We ran DFT (r2SCAN) on Hf3V8Sn (space group P3m1) and found that its occupation n_5d per Hf atom is 3.1, its normalized first moment of the occupied Hf 5d projected density of states about E$_{F}$ is -1.54 eV, its occupation n_3d per V atom is 4.0, its normalized first moment of the occupied V 3d projected density of states about E$_{F}$ is -1.35 eV, its occupation n_5s per Sn atom is 1.3 and its normalized first moment of the occupied Sn 5s projected density of states about E$_{F}$ is -8.48 eV.